Computed values

Within r2SCAN, LaMgAl in #74 is found to have an electrons per atom (filled shells, La 5d) of 2.5, a band centre from the Fermi level (filled shells, La 5d) of -1.54 eV, an electrons per atom (filled shells, La 4f) of 0.1, a band centre from the Fermi level (filled shells, La 4f) of -0.96 eV, an electrons per atom (filled shells, Al 3p) of 2.5 and a band centre from the Fermi level (filled shells, Al 3p) of -1.99 eV.
MgGaAl in P-6m2 was studied in r2SCAN, where its electrons per atom (filled shells, Ga 4s) equals 1.3, its band centre from the Fermi level (filled shells, Ga 4s) equals -6.22 eV, its electrons per atom (filled shells, Ga 4p) equals 2.6, its band centre from the Fermi level (filled shells, Ga 4p) equals -3.60 eV, its electrons per atom (filled shells, Al 3p) equals 2.4 and its band centre from the Fermi level (filled shells, Al 3p) equals -3.75 eV.
Within r2SCAN, Pd2CuAg in #166 is found to have an electrons per atom (filled shells, Pd 4d) of 9.4, a band centre from the Fermi level (filled shells, Pd 4d) of -2.44 eV, an electrons per atom (filled shells, Cu 3d) of 9.8, a band centre from the Fermi level (filled shells, Cu 3d) of -2.08 eV, an electrons per atom (filled shells, Ag 4d) of 9.9 and a band centre from the Fermi level (filled shells, Ag 4d) of -4.54 eV.
Mg4RhPtIn2 in #187 was studied in r2SCAN, where its electrons per atom (filled shells, In 5p) equals 2.8 and its band centre from the Fermi level (filled shells, In 5p) equals -2.83 eV.
Ti4Co7Ge6 in Im-3m was studied in r2SCAN, where its electrons per atom (filled shells, Ti 3d) equals 2.9, its band centre from the Fermi level (filled shells, Ti 3d) equals -2.51 eV, its electrons per atom (filled shells, Co 3d) equals 7.9, its band centre from the Fermi level (filled shells, Co 3d) equals -2.23 eV, its electrons per atom (filled shells, Ge 4s) equals 1.4 and its band centre from the Fermi level (filled shells, Ge 4s) equals -9.74 eV.
Pu2CuSi2 in #12 was studied in r2SCAN, where its electrons per atom (filled shells, Pu 6d) equals 2.5, its band centre from the Fermi level (filled shells, Pu 6d) equals -2.88 eV, its electrons per atom (filled shells, Pu 5f) equals 5.3, its band centre from the Fermi level (filled shells, Pu 5f) equals -1.14 eV, its electrons per atom (filled shells, Cu 3d) equals 9.6 and its band centre from the Fermi level (filled shells, Cu 3d) equals -3.53 eV.
Within r2SCAN, Tl2CaPbO6 in R3 is found to have an electrons per atom (filled shells, Tl 6s) of 0.8, a band centre from the valence band top (filled shells, Tl 6s) of -4.84 eV, an electrons per atom (filled shells, Tl 6p) of 0.7, a band centre from the valence band top (filled shells, Tl 6p) of -2.29 eV, an electrons per atom (filled shells, Pb 6s) of 0.9 and a band centre from the valence band top (filled shells, Pb 6s) of -6.39 eV.
Li2YAcTe4 in #10 was studied in r²SCAN+rVV10, where its electrons per atom (filled shells, Te 5p) equals 4.7 and its band centre from the valence band top (filled shells, Te 5p) equals -1.77 eV.
LaCuGe3 in #10 was studied in r2SCAN, where its electrons per atom (filled shells, La 5d) equals 2.3, its band centre from the Fermi level (filled shells, La 5d) equals -2.84 eV, its electrons per atom (filled shells, La 4f) equals 0.2, its band centre from the Fermi level (filled shells, La 4f) equals -1.86 eV, its electrons per atom (filled shells, Cu 3d) equals 9.7 and its band centre from the Fermi level (filled shells, Cu 3d) equals -3.87 eV.
Within r2SCAN, calcium triphosphide (CaP3) in #12 is found to have an electrons per atom (filled shells, P 3p) of 3.7 and a band centre from the valence band top (filled shells, P 3p) of -3.97 eV.
Ca6Zn5Ge in #65 was studied in r2SCAN, where its electrons per atom (filled shells, Zn 3d) equals 10, its band centre from the Fermi level (filled shells, Zn 3d) equals -7.23 eV, its electrons per atom (filled shells, Ge 4s) equals 1.8, its band centre from the Fermi level (filled shells, Ge 4s) equals -8.01 eV, its electrons per atom (filled shells, Ge 4p) equals 4.2 and its band centre from the Fermi level (filled shells, Ge 4p) equals -1.64 eV.
Sc3CoSn2 in Pnma was studied in r2SCAN, where its electrons per atom (filled shells, Sn 5p) equals 3.4 and its band centre from the Fermi level (filled shells, Sn 5p) equals -2.55 eV.